Simulation summary

Fe4Mn3CrTi3Zr [Cm, #8] was studied in DFT-r2SCAN, where its largest atomic moment equals 2.77 μB, its magnetisation equals 0.72 T and its size of the spin polarisation at Fermi level equals 14 %.